MACE-MPA-0 (machine-learned potential) predicts that the (100) facet of tetragonal ScPO4 (#82) (11.4 Å thin film) has a surface energy of 0.86 J/m2.